Relaxed structures from a DFT study of B on Ga's site next to a vacancy of N in GaN (P63mc)

They can include metastable forms and reference structures, such as a clean host or a free molecule. Learned potentials proposed many of the starting structures, and made any amorphous part.

A periodic cell (BGa77N77, charge +1), relaxed in HSE06:
155
Lattice="11.1438 -2.7574 5.1846 -1.592 -8.2721 10.3692 6.3679 -5.5148 -10.3692" pbc="T T T"
N 7.933 -6.373 -8.417
Ga 6.372 -7.347 -7.774
N 6.376 -7.353 -5.82
N 9.57 -7.342 -5.822
N 12.812 -7.336 -5.816
N 4.788 -4.589 -5.793
Ga 6.366 -9.195 -5.194
Ga 4.783 -6.436 -5.173
Ga 7.969 -6.438 -5.172
Ga 11.179 -6.43 -5.188
N 6.355 -9.203 -3.227
N 9.553 -9.191 -3.235
N 12.747 -9.185 -3.232
N 15.953 -9.131 -3.236
N 4.776 -6.436 -3.219
N 7.96 -6.444 -3.218
N 11.17 -6.437 -3.232
N 3.18 -3.669 -3.217
N 6.367 -3.675 -3.194
Ga 4.768 -10.141 -2.646
Ga 7.962 -10.107 -2.603
Ga 11.149 -10.104 -2.596
Ga 14.347 -10.081 -2.598
Ga 6.364 -7.364 -2.584
Ga 9.565 -7.354 -2.594
Ga 12.772 -7.351 -2.597
Ga 16.014 -7.301 -2.555
Ga 4.769 -4.596 -2.576
Ga 7.96 -4.604 -2.578
N 6.092 -12.711 -0.622
N 4.773 -10.427 -0.623
N 7.953 -10.111 -0.649
N 11.139 -10.108 -0.64
N 14.337 -10.104 -0.642
N 3.21 -7.428 -0.631
N 6.337 -7.423 -0.625
N 9.548 -7.357 -0.638
N 12.745 -7.351 -0.641
N 4.757 -4.598 -0.623
N 7.944 -4.617 -0.624
N 11.141 -4.598 -0.636
N 3.131 -1.783 -0.624
B 4.773 -11.951 -0.524
Ga 7.859 -11.923 -0.004
Ga 11.102 -11.945 -0.006
Ga 14.316 -11.946 -0.013
Ga 6.337 -9.285 -0.003
Ga 9.547 -9.194 -0.002
Ga 12.738 -9.193 -0.002
Ga 4.769 -6.451 0.006
Ga 7.941 -6.467 0.003
Ga 11.144 -6.44 -0.004
Ga 14.328 -6.43 0.013
Ga 3.165 -3.654 0.005
Ga 6.356 -3.678 0.005
Ga 9.541 -3.687 -0.006
Ga 1.523 -0.851 -0.001
N 7.887 -11.952 1.949
N 11.115 -11.952 1.949
N 3.221 -9.247 1.948
N 1.609 -6.45 1.95
N 9.548 -14.702 1.962
N 14.324 -11.96 1.954
N 6.33 -9.244 1.951
N 9.539 -9.199 1.953
N 12.738 -9.201 1.956
N 4.774 -6.438 1.958
N 7.946 -6.447 1.96
N 11.142 -6.44 1.952
N 3.176 -3.656 1.958
N 6.365 -3.675 1.96
N 9.55 -3.673 1.96
Ga 9.515 -12.865 2.588
Ga 12.717 -12.866 2.579
Ga 6.275 -12.816 2.63
Ga 4.776 -10.211 2.63
Ga 7.95 -10.114 2.597
Ga 11.138 -10.112 2.589
Ga 14.331 -10.122 2.596
Ga 3.199 -7.38 2.588
Ga 6.353 -7.375 2.59
Ga 9.547 -7.358 2.591
Ga 12.735 -7.36 2.595
Ga 1.597 -4.602 2.588
Ga 4.771 -4.591 2.591
Ga 7.956 -4.597 2.592
Ga 11.141 -4.604 2.584
Ga 3.171 -1.813 2.592
Ga 6.37 -1.836 2.595
N 9.55 -12.865 4.541
N 12.737 -12.87 4.532
N 1.593 -10.11 4.548
N 7.961 -10.11 4.548
N 11.149 -10.114 4.544
N 3.19 -7.358 4.544
N 12.743 -7.371 4.549
N 6.381 -7.34 4.545
N 9.556 -7.348 4.545
N 1.596 -4.596 4.546
N 4.793 -4.585 4.547
N 11.148 -4.598 4.537
N 14.6 -15.47 4.561
N 6.36 -12.863 4.576
N 4.78 -10.115 4.576
N 8.011 -4.537 4.551
Ga 12.832 -14.682 5.179
Ga 11.145 -11.952 5.178
Ga 14.352 -12.044 5.179
Ga 4.779 -11.946 5.236
Ga 7.962 -11.948 5.193
Ga 3.183 -9.19 5.196
Ga 6.376 -9.179 5.192
Ga 9.557 -9.189 5.181
Ga 12.755 -9.221 5.18
Ga 1.594 -6.437 5.173
Ga 4.78 -6.428 5.184
Ga 7.978 -6.403 5.178
Ga 11.152 -6.44 5.182
Ga 3.193 -3.672 5.179
Ga 6.39 -3.663 5.185
Ga 9.622 -3.61 5.179
N 12.809 -14.711 7.132
N 7.96 -11.956 7.145
N 11.156 -11.96 7.133
N 3.177 -9.188 7.149
N 6.366 -9.182 7.144
N 9.555 -9.191 7.137
N 1.576 -6.436 7.14
N 4.767 -6.431 7.142
N 7.965 -6.409 7.133
N 11.15 -6.425 7.136
Ga -0.028 -7.338 7.724
Ga 9.558 -12.871 7.777
Ga 12.745 -12.874 7.779
Ga 1.583 -10.1 7.787
Ga 4.773 -10.101 7.789
Ga 7.956 -10.112 7.768
Ga 11.152 -10.116 7.761
Ga 3.171 -7.349 7.781
Ga 6.368 -7.338 7.774
Ga 9.552 -7.345 7.762
N 4.754 -10.103 9.744
N 7.942 -10.119 9.721
N 11.148 -10.114 9.715
N 3.101 -7.338 9.74
N 6.342 -7.347 9.733
N 9.544 -7.347 9.715
Ga 9.545 -9.195 10.308
Ga 11.141 -11.949 10.362
Ga 3.159 -9.179 10.378
Ga 6.356 -9.189 10.362
N 9.545 -9.195 12.248
N 11.136 -11.938 12.328
N 6.373 -9.194 12.327
Ga 7.978 -10.1 12.908

A periodic cell (BGa77N77, charge +2, net moment 1 μB), relaxed in HSE06:
155
Lattice="11.1438 -2.7574 5.1846 -1.592 -8.2721 10.3692 6.3679 -5.5148 -10.3692" pbc="T T T"
N 7.969 -6.437 -8.418
Ga 6.374 -7.353 -7.779
N 12.741 -7.364 -5.861
N 6.377 -7.35 -5.818
N 9.546 -7.347 -5.819
N 4.762 -4.602 -5.814
Ga 6.379 -9.191 -5.188
Ga 4.766 -6.459 -5.226
Ga 7.959 -6.42 -5.165
Ga 11.148 -6.436 -5.194
N 6.379 -9.187 -3.23
N 9.557 -9.179 -3.247
N 12.732 -9.192 -3.246
N 15.92 -9.198 -3.234
N 4.763 -6.459 -3.235
N 7.949 -6.391 -3.19
N 11.139 -6.432 -3.239
N 3.156 -3.678 -3.235
N 6.338 -3.694 -3.229
Ga 4.741 -4.617 -2.812
Ga 4.785 -10.106 -2.594
Ga 7.975 -10.114 -2.602
Ga 11.14 -10.106 -2.597
Ga 14.321 -10.115 -2.606
Ga 6.376 -7.357 -2.603
Ga 12.726 -7.354 -2.604
Ga 15.916 -7.356 -2.603
Ga 9.545 -7.34 -2.593
Ga 7.917 -4.555 -2.532
N 3.157 -7.364 -0.654
N 6.385 -12.872 -0.638
N 4.783 -10.104 -0.637
N 7.97 -10.121 -0.645
N 11.123 -10.107 -0.642
N 14.31 -10.121 -0.648
N 12.709 -7.353 -0.645
N 6.359 -7.324 -0.646
N 9.495 -7.295 -0.633
N 11.113 -4.588 -0.637
N 3.215 -1.867 -0.646
N 7.754 -4.398 -0.506
Ga 7.988 -11.972 -0.001
Ga 11.139 -11.953 0.003
Ga 14.324 -11.961 -0.008
Ga 4.791 -11.949 0.005
Ga 6.384 -9.21 0.001
Ga 9.535 -9.165 -0.001
Ga 12.719 -9.196 -0.011
Ga 4.744 -6.581 0.026
Ga 7.906 -6.356 0.031
Ga 11.12 -6.426 -0.002
Ga 14.299 -6.43 -0.04
Ga 3.051 -3.637 0.024
Ga 1.595 -0.91 0.004
B 6.803 -3.425 0.178
N 6.463 -3.622 1.656
N 14.33 -11.955 1.948
N 12.725 -9.197 1.945
N 4.785 -6.422 1.93
N 3.204 -3.675 1.928
N 9.56 -14.712 1.966
N 7.966 -11.951 1.953
N 4.778 -11.95 1.96
N 11.143 -11.95 1.955
N 3.186 -9.185 1.955
N 6.368 -9.188 1.95
N 9.542 -9.185 1.952
N 1.595 -6.436 1.952
N 7.953 -6.421 1.962
N 11.135 -6.43 1.951
N 9.577 -3.662 1.961
Ga 4.83 -4.567 2.486
Ga 6.374 -12.866 2.592
Ga 9.553 -12.863 2.6
Ga 12.736 -12.859 2.596
Ga 4.777 -10.109 2.593
Ga 7.959 -10.114 2.599
Ga 11.129 -10.113 2.588
Ga 14.301 -10.127 2.573
Ga 3.174 -7.354 2.605
Ga 6.381 -7.362 2.603
Ga 9.548 -7.352 2.59
Ga 12.707 -7.368 2.574
Ga 1.593 -4.609 2.6
Ga 7.985 -4.583 2.557
Ga 11.159 -4.596 2.596
Ga 3.187 -1.823 2.605
Ga 6.39 -1.823 2.558
N 6.366 -12.866 4.55
N 12.728 -12.87 4.548
N 4.775 -10.113 4.549
N 11.133 -10.113 4.543
N 6.366 -7.36 4.547
N 9.545 -7.352 4.542
N 12.717 -7.372 4.531
N 1.608 -4.598 4.544
N 4.808 -4.578 4.456
N 7.958 -4.584 4.508
N 11.157 -4.598 4.549
N 14.34 -15.62 4.553
N 9.543 -12.867 4.555
N 1.59 -10.103 4.553
N 7.951 -10.114 4.559
N 3.195 -7.358 4.551
Ga 12.736 -14.712 5.178
Ga 7.951 -11.951 5.203
Ga 11.135 -11.951 5.189
Ga 14.319 -11.98 5.19
Ga 4.777 -11.949 5.153
Ga 3.195 -9.198 5.203
Ga 6.36 -9.198 5.203
Ga 9.543 -9.192 5.185
Ga 12.711 -9.207 5.19
Ga 1.604 -6.437 5.19
Ga 4.784 -6.417 5.162
Ga 7.954 -6.427 5.172
Ga 11.115 -6.43 5.189
Ga 3.204 -3.675 5.162
Ga 6.375 -3.673 5.174
Ga 9.555 -3.673 5.177
N 12.731 -14.705 7.137
N 11.135 -11.948 7.144
N 9.554 -9.188 7.138
N 1.612 -6.443 7.143
N 4.777 -6.425 7.121
N 7.957 -6.438 7.127
N 11.157 -6.435 7.138
N 7.928 -11.95 7.174
N 3.218 -9.221 7.179
N 6.349 -9.213 7.172
Ga 9.54 -12.868 7.773
Ga 12.731 -12.864 7.775
Ga 4.791 -10.167 7.838
Ga 1.599 -10.105 7.767
Ga 7.969 -10.102 7.782
Ga 11.14 -10.111 7.78
Ga 0.015 -7.35 7.777
Ga 3.204 -7.365 7.78
Ga 6.362 -7.355 7.766
Ga 9.553 -7.35 7.773
N 7.986 -10.092 9.736
N 11.154 -10.107 9.733
N 3.217 -7.427 9.739
N 6.352 -7.377 9.725
N 9.559 -7.344 9.728
N 4.846 -10.387 9.863
Ga 7.98 -11.902 10.393
Ga 11.137 -11.943 10.368
Ga 3.229 -9.273 10.404
Ga 6.415 -9.191 10.391
Ga 9.578 -9.175 10.374
N 11.156 -11.95 12.324
N 6.391 -9.18 12.328
N 9.57 -9.185 12.327
Ga 7.984 -10.096 12.976

A periodic cell (BGa77N77, charge +3), relaxed in HSE06:
155
Lattice="11.1438 -2.7574 5.1846 -1.592 -8.2721 10.3692 6.3679 -5.5148 -10.3692" pbc="T T T"
N 7.953 -6.422 -8.404
Ga 6.4 -7.37 -7.743
N 4.804 -4.581 -5.924
N 6.366 -7.36 -5.813
N 9.535 -7.358 -5.83
N 12.722 -7.37 -5.837
Ga 6.365 -9.197 -5.161
Ga 4.781 -6.416 -5.203
Ga 7.95 -6.426 -5.191
Ga 11.078 -6.43 -5.18
N 6.35 -9.212 -3.196
N 9.552 -9.188 -3.23
N 12.738 -9.194 -3.224
N 15.928 -9.192 -3.237
N 4.777 -6.425 -3.247
N 7.957 -6.439 -3.24
N 11.157 -6.439 -3.234
N 3.191 -3.665 -3.247
N 6.362 -3.679 -3.249
Ga 15.976 -7.323 -2.702
Ga 7.968 -10.103 -2.586
Ga 11.133 -10.113 -2.585
Ga 14.301 -10.118 -2.555
Ga 6.361 -7.355 -2.602
Ga 9.548 -7.353 -2.592
Ga 12.721 -7.376 -2.558
Ga 4.772 -4.592 -2.595
Ga 7.947 -4.603 -2.609
Ga 4.793 -10.163 -2.533
N 7.936 -4.614 -0.651
N 7.981 -10.095 -0.634
N 11.15 -10.105 -0.634
N 14.336 -10.116 -0.622
N 3.221 -7.431 -0.631
N 6.35 -7.38 -0.643
N 12.75 -7.359 -0.629
N 9.558 -7.345 -0.639
N 4.759 -4.593 -0.641
N 11.161 -4.601 -0.638
N 3.127 -1.782 -0.632
N 6.151 -12.675 -0.51
N 4.836 -10.396 -0.51
Ga 9.543 -3.735 -0.07
Ga 14.339 -11.956 0.022
Ga 7.98 -11.901 0.025
Ga 11.13 -11.937 0
Ga 3.235 -9.267 0.042
Ga 6.414 -9.192 0.022
Ga 9.572 -9.176 0.006
Ga 12.743 -9.199 0.015
Ga 7.953 -6.453 -0.007
Ga 4.773 -6.438 0.004
Ga 11.154 -6.44 0.002
Ga 14.349 -6.433 -0.019
Ga 3.176 -3.652 0
Ga 6.351 -3.683 -0.011
Ga 1.547 -0.842 0.037
B 5.218 -11.695 0.178
N 4.863 -11.899 1.652
N 1.601 -6.437 1.949
N 6.362 -3.679 1.949
N 9.544 -3.709 1.943
N 9.545 -14.702 1.954
N 14.361 -11.981 1.996
N 7.98 -11.935 1.961
N 11.151 -11.948 1.957
N 3.192 -9.198 1.97
N 6.387 -9.184 1.958
N 9.565 -9.185 1.958
N 12.755 -9.204 1.963
N 4.776 -6.433 1.956
N 7.961 -6.439 1.951
N 11.155 -6.433 1.958
N 3.178 -3.671 1.953
Ga 6.392 -12.857 2.561
Ga 9.563 -12.866 2.595
Ga 12.74 -12.854 2.574
Ga 4.796 -10.095 2.562
Ga 7.981 -10.096 2.608
Ga 11.154 -10.103 2.59
Ga 14.349 -10.122 2.596
Ga 9.559 -7.351 2.59
Ga 12.756 -7.36 2.578
Ga 3.189 -7.345 2.601
Ga 6.365 -7.347 2.592
Ga 1.597 -4.603 2.602
Ga 4.764 -4.598 2.59
Ga 7.935 -4.611 2.566
Ga 11.158 -4.604 2.575
Ga 6.342 -1.851 2.568
Ga 3.182 -1.84 2.587
N 6.363 -12.857 4.511
N 12.755 -12.866 4.536
N 4.778 -10.124 4.511
N 11.155 -10.094 4.545
N 6.351 -7.363 4.545
N 12.764 -7.375 4.535
N 4.773 -4.594 4.546
N 7.938 -4.599 4.531
N 11.156 -4.59 4.536
N 9.561 -12.868 4.552
N 1.586 -10.103 4.56
N 7.969 -10.104 4.556
N 3.178 -7.352 4.554
N 9.558 -7.342 4.551
N 1.584 -4.601 4.559
Ga 4.778 -11.948 5.173
Ga 7.955 -11.942 5.182
Ga 11.121 -11.898 5.187
Ga 3.191 -9.191 5.18
Ga 6.363 -9.205 5.183
Ga 9.557 -9.187 5.194
Ga 12.774 -9.22 5.183
Ga 7.931 -6.493 5.187
Ga 11.188 -6.494 5.184
Ga 1.59 -6.437 5.205
Ga 4.763 -6.434 5.19
Ga 3.175 -3.682 5.188
Ga 6.344 -3.691 5.207
Ga 12.393 -14.516 5.306
Ga 9.546 -4.078 5.306
N 12.744 -14.7 7.132
N 7.959 -11.954 7.144
N 11.154 -11.952 7.132
N 3.178 -9.188 7.132
N 6.363 -9.192 7.145
N 4.766 -6.432 7.143
N 7.96 -6.424 7.134
N 11.149 -6.43 7.132
N 9.552 -9.192 7.153
N 1.563 -6.436 7.174
Ga 9.559 -12.87 7.772
Ga 12.742 -12.833 7.814
Ga 1.587 -10.099 7.776
Ga 4.761 -10.115 7.761
Ga 7.955 -10.113 7.774
Ga 11.156 -10.107 7.771
Ga 3.172 -7.354 7.775
Ga -0.036 -7.314 7.835
Ga 6.358 -7.347 7.772
Ga 9.553 -7.346 7.771
N 4.741 -10.113 9.721
N 11.155 -10.114 9.724
N 3.151 -7.346 9.734
N 6.362 -7.335 9.733
N 9.553 -7.342 9.723
N 7.948 -10.116 9.776
Ga 6.311 -9.17 10.301
Ga 9.588 -9.171 10.301
Ga 11.144 -11.934 10.392
Ga 3.155 -9.183 10.368
N 6.337 -9.184 12.313
N 9.549 -9.194 12.295
N 11.132 -11.907 12.366
Ga 7.944 -10.121 12.459

A periodic cell (BGa77N77, charge +2, net moment 1 μB), relaxed in HSE06:
155
Lattice="11.1438 -2.7574 5.1846 -1.592 -8.2721 10.3692 6.3679 -5.5148 -10.3692" pbc="T T T"
N 7.951 -6.423 -8.407
Ga 6.379 -7.363 -7.766
N 4.806 -4.579 -5.914
N 6.365 -7.361 -5.822
N 9.543 -7.354 -5.827
N 12.715 -7.374 -5.838
Ga 6.359 -9.2 -5.166
Ga 4.782 -6.418 -5.207
Ga 7.953 -6.429 -5.197
Ga 11.114 -6.431 -5.18
N 15.927 -9.181 -3.255
N 6.348 -9.214 -3.197
N 9.552 -9.19 -3.231
N 12.738 -9.195 -3.233
N 4.776 -6.427 -3.248
N 7.956 -6.44 -3.242
N 11.155 -6.437 -3.231
N 3.188 -3.666 -3.247
N 6.363 -3.678 -3.246
Ga 15.972 -7.326 -2.698
Ga 7.968 -10.103 -2.587
Ga 11.139 -10.112 -2.589
Ga 14.316 -10.113 -2.579
Ga 6.36 -7.356 -2.603
Ga 9.552 -7.352 -2.596
Ga 12.736 -7.367 -2.584
Ga 4.771 -4.592 -2.597
Ga 7.951 -4.602 -2.606
Ga 4.79 -10.168 -2.531
N 7.984 -10.093 -0.634
N 11.153 -10.109 -0.636
N 14.338 -10.116 -0.634
N 3.215 -7.428 -0.631
N 6.351 -7.378 -0.644
N 12.75 -7.356 -0.641
N 9.558 -7.345 -0.641
N 4.753 -4.594 -0.642
N 7.941 -4.608 -0.648
N 11.151 -4.594 -0.634
N 3.126 -1.782 -0.633
N 6.16 -12.671 -0.506
N 4.845 -10.388 -0.506
Ga 14.338 -11.956 0.018
Ga 7.978 -11.903 0.024
Ga 11.135 -11.944 -0.001
Ga 3.228 -9.274 0.035
Ga 6.413 -9.192 0.022
Ga 9.576 -9.177 0.005
Ga 12.746 -9.196 0.005
Ga 4.769 -6.439 0.004
Ga 7.955 -6.447 -0.008
Ga 11.154 -6.435 -0.003
Ga 14.347 -6.434 -0.023
Ga 3.166 -3.652 -0.001
Ga 6.35 -3.682 -0.011
Ga 9.54 -3.703 -0.041
Ga 1.537 -0.843 0.031
B 5.21 -11.699 0.178
N 4.87 -11.895 1.656
N 7.96 -6.441 1.948
N 6.355 -3.683 1.945
N 9.537 -3.703 1.949
N 9.542 -14.703 1.951
N 11.154 -11.951 1.955
N 14.36 -11.98 1.994
N 7.983 -11.936 1.961
N 3.191 -9.199 1.966
N 6.39 -9.181 1.959
N 9.569 -9.186 1.958
N 12.754 -9.202 1.959
N 1.596 -6.437 1.953
N 4.773 -6.437 1.955
N 11.153 -6.431 1.954
N 3.173 -3.671 1.953
Ga 6.391 -12.857 2.557
Ga 9.565 -12.869 2.596
Ga 12.741 -12.863 2.582
Ga 4.796 -10.096 2.558
Ga 7.983 -10.097 2.607
Ga 11.157 -10.109 2.593
Ga 14.346 -10.124 2.596
Ga 9.559 -7.35 2.59
Ga 12.749 -7.358 2.582
Ga 3.184 -7.349 2.6
Ga 6.367 -7.345 2.596
Ga 1.589 -4.601 2.599
Ga 4.76 -4.599 2.588
Ga 7.932 -4.613 2.573
Ga 11.151 -4.6 2.582
Ga 6.338 -1.854 2.574
Ga 3.178 -1.838 2.59
N 6.364 -12.857 4.508
N 9.563 -12.871 4.549
N 12.765 -12.898 4.539
N 1.585 -10.106 4.55
N 4.78 -10.123 4.509
N 11.16 -10.116 4.547
N 6.359 -7.357 4.548
N 12.745 -7.365 4.54
N 9.557 -7.348 4.548
N 4.764 -4.6 4.543
N 7.932 -4.608 4.53
N 11.133 -4.568 4.539
N 7.971 -10.106 4.553
N 3.174 -7.354 4.555
N 1.581 -4.6 4.559
Ga 12.601 -14.668 5.209
Ga 4.781 -11.947 5.174
Ga 7.962 -11.947 5.177
Ga 11.145 -11.941 5.188
Ga 3.187 -9.195 5.175
Ga 6.367 -9.199 5.178
Ga 9.565 -9.192 5.19
Ga 12.763 -9.216 5.184
Ga 7.949 -6.467 5.19
Ga 11.158 -6.454 5.185
Ga 1.581 -6.437 5.204
Ga 4.765 -6.437 5.189
Ga 9.519 -3.825 5.211
Ga 3.174 -3.679 5.185
Ga 6.342 -3.694 5.191
N 12.755 -14.706 7.113
N 7.958 -11.957 7.135
N 11.151 -11.953 7.136
N 3.178 -9.19 7.131
N 6.361 -9.192 7.137
N 9.553 -9.194 7.145
N 4.765 -6.434 7.144
N 7.96 -6.429 7.139
N 11.143 -6.432 7.135
N 1.559 -6.436 7.174
Ga 9.556 -12.869 7.775
Ga 12.738 -12.854 7.79
Ga 1.584 -10.099 7.776
Ga 4.765 -10.112 7.765
Ga 7.954 -10.115 7.766
Ga 11.149 -10.11 7.776
Ga 3.171 -7.355 7.773
Ga 6.362 -7.35 7.775
Ga 9.551 -7.353 7.777
Ga -0.044 -7.313 7.838
N 4.747 -10.111 9.724
N 7.945 -10.118 9.74
N 11.14 -10.11 9.734
N 9.549 -7.357 9.734
N 3.151 -7.347 9.732
N 6.364 -7.347 9.738
Ga 6.337 -9.188 10.329
Ga 9.551 -9.192 10.338
Ga 11.142 -11.936 10.389
Ga 3.158 -9.185 10.368
N 6.339 -9.194 12.319
N 9.52 -9.21 12.325
N 11.131 -11.908 12.364
Ga 7.924 -10.133 12.741

A periodic cell (BGa77N77, charge +1), relaxed in HSE06:
155
Lattice="11.1438 -2.7574 5.1846 -1.592 -8.2721 10.3692 6.3679 -5.5148 -10.3692" pbc="T T T"
N 7.969 -6.439 -8.417
Ga 6.372 -7.352 -7.777
N 12.743 -7.363 -5.862
N 9.544 -7.35 -5.831
N 6.369 -7.344 -5.816
N 4.759 -4.604 -5.828
Ga 6.381 -9.187 -5.193
Ga 4.763 -6.439 -5.19
Ga 7.957 -6.422 -5.168
Ga 11.145 -6.44 -5.199
N 6.378 -9.185 -3.234
N 9.555 -9.18 -3.249
N 12.734 -9.191 -3.244
N 15.919 -9.199 -3.239
N 4.755 -6.445 -3.226
N 7.948 -6.393 -3.192
N 11.138 -6.434 -3.241
N 3.164 -3.692 -3.225
N 6.301 -3.714 -3.193
Ga 4.785 -10.105 -2.595
Ga 7.969 -10.112 -2.601
Ga 11.139 -10.106 -2.599
Ga 14.324 -10.114 -2.601
Ga 12.729 -7.351 -2.599
Ga 15.916 -7.357 -2.601
Ga 6.362 -7.348 -2.599
Ga 9.54 -7.339 -2.594
Ga 4.714 -4.634 -2.537
Ga 7.902 -4.553 -2.531
N 3.157 -7.365 -0.653
N 6.388 -12.888 -0.637
N 4.781 -10.107 -0.64
N 7.956 -10.113 -0.642
N 11.118 -10.107 -0.644
N 14.313 -10.118 -0.645
N 12.713 -7.351 -0.642
N 6.335 -7.298 -0.644
N 9.493 -7.295 -0.634
N 11.113 -4.589 -0.639
N 3.225 -1.901 -0.644
N 7.762 -4.393 -0.502
Ga 4.717 -6.369 -0.067
Ga 3.22 -3.766 -0.069
Ga 4.797 -11.951 0.003
Ga 7.979 -11.969 -0.001
Ga 11.135 -11.954 0.002
Ga 14.326 -11.956 -0.008
Ga 3.186 -9.198 0.003
Ga 6.361 -9.174 -0.003
Ga 9.527 -9.165 -0.003
Ga 12.718 -9.196 -0.01
Ga 7.893 -6.358 0.025
Ga 11.121 -6.429 -0.001
Ga 14.315 -6.443 -0.005
Ga 1.618 -0.944 0
B 6.803 -3.424 0.179
N 6.47 -3.617 1.659
N 14.328 -11.957 1.945
N 12.718 -9.201 1.942
N 1.593 -6.438 1.944
N 4.784 -6.405 1.898
N 11.131 -6.432 1.949
N 3.218 -3.684 1.896
N 9.56 -14.712 1.963
N 4.778 -11.952 1.956
N 7.96 -11.951 1.955
N 11.139 -11.953 1.954
N 3.186 -9.188 1.957
N 6.361 -9.186 1.95
N 9.538 -9.185 1.951
N 7.952 -6.421 1.959
N 9.58 -3.662 1.961
Ga 4.824 -4.57 2.49
Ga 6.368 -12.87 2.598
Ga 9.548 -12.866 2.598
Ga 12.737 -12.856 2.599
Ga 4.774 -10.115 2.598
Ga 7.95 -10.111 2.596
Ga 11.126 -10.113 2.587
Ga 14.303 -10.126 2.579
Ga 6.36 -7.35 2.579
Ga 9.544 -7.351 2.591
Ga 12.709 -7.368 2.58
Ga 3.189 -7.344 2.578
Ga 1.611 -4.601 2.573
Ga 7.985 -4.584 2.554
Ga 11.162 -4.599 2.596
Ga 3.186 -1.846 2.581
Ga 6.389 -1.822 2.555
N 12.732 -12.867 4.55
N 11.125 -10.119 4.541
N 3.198 -7.357 4.538
N 6.364 -7.36 4.537
N 9.549 -7.35 4.544
N 12.719 -7.373 4.532
N 1.608 -4.595 4.53
N 4.81 -4.577 4.463
N 7.959 -4.584 4.507
N 11.159 -4.6 4.546
N 14.342 -15.621 4.552
N 6.353 -12.864 4.559
N 9.539 -12.869 4.555
N 1.591 -10.112 4.556
N 4.771 -10.126 4.558
N 7.947 -10.114 4.557
Ga 12.74 -14.707 5.177
Ga 4.749 -11.964 5.197
Ga 7.942 -11.952 5.203
Ga 11.135 -11.953 5.188
Ga 3.193 -9.198 5.199
Ga 6.354 -9.199 5.198
Ga 9.542 -9.191 5.182
Ga 12.713 -9.208 5.175
Ga 1.608 -6.435 5.179
Ga 4.783 -6.419 5.158
Ga 7.955 -6.43 5.166
Ga 11.144 -6.436 5.185
Ga 3.202 -3.675 5.158
Ga 6.378 -3.672 5.175
Ga 9.562 -3.677 5.174
N 12.73 -14.706 7.133
N 11.134 -11.951 7.144
N 9.552 -9.19 7.137
N 1.611 -6.441 7.138
N 4.776 -6.426 7.119
N 7.956 -6.439 7.125
N 11.157 -6.434 7.137
N 7.923 -11.951 7.174
N 3.216 -9.22 7.177
N 6.346 -9.215 7.17
Ga 9.537 -12.869 7.771
Ga 12.734 -12.866 7.779
Ga 4.785 -10.179 7.837
Ga 1.601 -10.122 7.772
Ga 7.967 -10.102 7.781
Ga 11.145 -10.11 7.776
Ga 0.018 -7.356 7.778
Ga 3.2 -7.368 7.779
Ga 6.36 -7.357 7.764
Ga 9.557 -7.349 7.769
N 7.988 -10.091 9.735
N 11.156 -10.11 9.731
N 3.212 -7.425 9.738
N 6.352 -7.375 9.724
N 9.56 -7.344 9.725
N 4.854 -10.38 9.867
Ga 7.979 -11.903 10.392
Ga 11.141 -11.948 10.368
Ga 3.22 -9.281 10.397
Ga 6.414 -9.19 10.391
Ga 9.581 -9.175 10.372
N 11.159 -11.953 12.323
N 6.394 -9.178 12.329
N 9.573 -9.186 12.326
Ga 7.987 -10.096 12.975
